Q: What does r2SCAN+rVV10 give for a silver interstitial defect (Ag_{i}) in orthorhombic Mg25SnSe27 (Imm2, No. 44)?
A: The ΔV_rel(Ag_i) is 9.0 Å^3 and the net cell magnetic moment change ΔM for one added Ag atom is 0.00 μB.

Task: estimate the r2SCAN+rVV10 result for a silver interstitial defect (Ag_{i}) in monoclinic Li8PbCd4Sn3Te16 (Pm, No. 6) (remark: with one Li atom pushed out of its site).
Answer: ΔV_rel(Ag_i) 14.4 Å^3

Task: estimate the r2SCAN+rVV10 result for interstitial Ag in Li2CdSnTe4 (Pmn21) (remark: with one Li atom pushed out of its site).
Answer: ΔV_rel(Ag_i) 17.3 Å^3

Task: estimate the SCAN result for a silver interstitial defect (Ag_{i}) in rhombohedral TlBa2F7 (R-3, No. 148).
Answer: ΔV_rel(Ag_i) -2.7 Å^3 and net cell magnetic moment change ΔM for one added Ag atom 0.00 μB

Q: What does r²SCAN give for a silver interstitial defect (Ag_{i}) in orthorhombic GaTiF7 (Imma, No. 74)?
A: The ΔV_rel(Ag_i) is 45.5 Å^3 and the net cell magnetic moment change ΔM for one added Ag atom is 1 μB.